Calculated properties

## gaseous CFCl2, name: dichlorofluoromethyl radical
B2GP-PLYP-D3(BJ)//ωB97X-D3(BJ) results
adiabatic ionization energy: 8.18 eV
adiabatic electron affinity: 1.96 eV

## (101)-oriented α-cristobalite SiO2 with surface concentrations of 2.4 × 10¹⁴ OSi(CH3)3/cm² and 2.4 × 10¹⁴ OH/cm², surface O atom (bonded to H and Si, and to Al of the adsorbate; 3.4 Å below the adsorbate-free surface's top heavy atom) beside intact adsorbed AlMe3, adsorbed at an areal density of 0.61/nm²
r2SCAN on r2SCAN+rVV10 geometries results
remark: one of several forms of this termination
Bader charge of O (ground state): -1.53 e
Bader charge of O (with the core hole, counting its charge): -0.93 e